Calculated properties

[LAK on r²SCAN geometries] non-crystalline InGaZnO4 formed by cooling at 270 kelvin per picosecond, O atom (bonded to 1 In, 1 Ga and 1 Zn at 1.82 to 2.02 Å), defect-free, quenched sample 6 (remark: such values missed their lab check; a learned potential made the glass): oxygen-17 quadrupolar coupling C_Q = 5.20 MHz